crystal; case; theory; remark; reaction energy of the ligand's uptake [eV]
fluorinated α-Al2O3(0001), θ(F) = 10.2 nm⁻²; reaction Al(NMe2)* + F* + HNMe2(g) → Al(NMe2)2* + HF(g) at a top Al atom (originally bonded to 3 F and 3 O), surface: rebuilt, cell area: 1.37 nm²; HSE06-D3(BJ)//r2SCAN+rVV10; "not checked against measurements; the starting site has a lower form; the surface has many rebuilt forms, and lower ones may exist"; 0.40
α-AlF3(01-12) with one added AlF3 unit; reaction Al* + F* + SiBr4(g) → AlBr* + SiFBr3(g) at the added Al atom (originally bonded to 5 F), 1.92 nm² cell; ωB97M-V//r2SCAN+rVV10; not checked against measurements; -0.22
pristine amorphous HfO2 surface; reaction Hf(CH3COO)2* + CH3COOH(g) → Hf(CH3COO)3* + H* (on O) at a top Hf atom (originally bonded to 5 O), surface area of 1.19 nm² per cell; r2SCAN+rVV10; "not checked against measurements; a state may be metastable; one patch of a glass that a learned potential made"; -1.16